formula	symmetry	system	theory	remark	net magnetic moment μ [μ_B/atom]
orthorhombic BaYb$_2$NiO$_5$	Immm, orthorhombic	uniaxial strain ε = +1.5% along [001]	HLE17	4f moments left out	0.22